Calculated properties

cyclo[C(C(CH2)2)CH(O)CHC(C)CHCH]* + O* → cyclo[C(C(CH)(CH2))CH(O)CHC(C)CHCH]* + OH* on Ru(0001)
functional: harmonic transition-state theory on optB88-vdW//rev-vdW-DF2
remark: the same calculation in rev-vdW-DF2 missed its lab check on barriers
lg(kf/s⁻¹) at 200 °C, site-normalised, unit coverages: -7.0
lg(kf/s⁻¹) at 300 °C, site-normalised, unit coverages: -3.4
lg(kf/s⁻¹) at 400 °C, site-normalised, unit coverages: -0.9
log10 kb (s⁻¹ per site, unit coverages) at 300 °C: 4.5

zinc(II) selenide, hydrogen in an interstitial position (H_i), C3v-symmetric defect, net charge +1
functional: DFT-r2SCAN
bond length r(H–Se) at the defect centre (64-site cell, one-point Brillouin-zone sampling): 1.473 Å
total spin moment m_spin: 0 Bohr magnetons

β-Si3N4(0001) with 6.0 NH2/nm² and 6.0 NH/nm², band of the bend of NH bonded to two Si (the higher in wavenumber of 2 such; 2 modes per cell) at the reacting site before the step N-H* + MoCl5 → N-MoCl4* + HCl, cell area 1.5 nm²
functional: r²SCAN+rVV10
remark: such values missed their lab check in r2SCAN+rVV10
ω_harm (lowest mode of the band): 1211 1/cm
harmonic wavenumber of the highest mode in the band: 1227 1/cm
harmonic frequency (E ⊥ surface): 1226 1/cm
ν̃_harm for in-plane polarised light: 1216 1/cm

the reaction CH2NH* → CHNH* + H* on Mo/N-terminated β-Mo2N(001)
functional: r²SCAN+rVV10//rev-vdW-DF2
remark: the same calculation in rev-vdW-DF2 missed its lab check
forward activation barrier from the adsorbed reactant: 0.43 eV
ETS − E(gas-phase reactant): -2.28 eV

Mo(111): cyclo[CH2CH2CH2CH2CH2CH2]* → cyclo[CH2CH2CH2CH2CH2CH]* + H*
functional: RPBE//rev-vdW-DF2
remark: the reactant is unbound in this method, so this means little
forward activation barrier from the adsorbed reactant: 0.78 eV

α-cristobalite SiO2(101) with 2.4 OSiMe3 and 2.4 OH per nm², F atom (bonded to Si of the surface) of reacted NF3 (split into CH3F2N (with CH3 from the slab, with no bond to the surface) and F (on Si)), coverage 0.61 per nm²
functional: PBEsol ΔSCF on r²SCAN+rVV10 geometries
remark: not checked against measurements; one of several forms of this termination; other products may be lower
F 1s binding energy shift relative to F bonded to N in gas-phase NF3: -3.84 eV

bare Pt(111) surface, reaction MoO2Cl2 → MoO2Cl* + Cl* at a full inhibitor layer of acetylacetone (enol) (bound by Hacac → C5H7O2* + ½ H2; 2.4 per nm²), 1.67 nm² supercell
functional: r²SCAN+rVV10
remark: not checked against measurements; the inhibitors move aside, over an unknown barrier
E(adsorbed products) − E(separated reactants): -1.01 eV

interstitial hydrogen in amorphous indium tin zinc oxide (In:Sn:Zn = 3:1:2), realization no. 4 of the 145-atom cell
functional: DFT-HSE06
remark: a learned potential made the glass; the activation energy is too high, to judge by measurements
long-range Em from the lowest-energy site in the +1 charge state: 1.13 eV

amorphous InGaZnO4 generated with a cooling rate of 3 K/ps, In atom (neighbours O at 2.15, 2.25, 2.26, 2.39 and 2.45 Å; nearest metal Ga at 3.10 Å; 1.84 Å from the defect) with the most spin in its sphere at an O vacancy (charge +1; the missing O was bonded to 3 In; nearest metals In at 1.8 Å, In at 2.3 Å, In at 2.4 Å, Ga at 2.9 Å and Ga at 3.5 Å)
functional: HSE06 on r²SCAN geometries
remark: not checked against measurements; a learned potential made the glass; it may ionize in a larger cell; this method's Ga and In couplings were 30 to 70% too small in two measured radicals; the isotropic part lacks core polarization; this form is never the stable one in HSE06
¹¹⁵In isotropic hyperfine coupling constant: 4698 MHz
principal value of A(¹¹⁵In) with the smallest magnitude: 4638 MHz
principal ¹¹⁵In hyperfine coupling constant of intermediate magnitude: 4639 MHz
strongest principal hyperfine coupling to the indium-115 nucleus: 4817 MHz

LaPtGe (space group I41md), r2SCAN structure
functional: DFT-r2SCAN
specific Sharvin conductance, (001) plane: 0.257 ×10¹⁵ S/m²
specific Sharvin conductance, (100) plane: 0.330 ×10¹⁵ S/m²
specific Sharvin conductance, (110) plane: 0.376 ×10¹⁵ S/m²
specific Sharvin conductance, (101) plane: 0.332 ×10¹⁵ S/m²
specific Sharvin conductance, (111) plane: 0.374 ×10¹⁵ S/m²

lithium- and indium-codoped wurtzite ZnO, with 8.33% and 8.33% of cation sites occupied, respectively, relaxed lattice parameters and positions (zero stress), one Zn40Li4In4O48 SQS, no configurational averaging
functional: r²SCAN+rVV10
average Bader charge per Zn atom: 1.28 e
average Bader charge per Li atom: 0.89 e
average Bader charge per In atom: 1.84 e
average Bader charge per O atom: -1.30 e

the gas-phase reaction WHF5 → WF4 + HF
functional: CCSD(T)//PBE0-D3(BJ)
remark: not checked against measurements
reaction enthalpy ΔHr at T = 298 K: 73.5 kJ/mol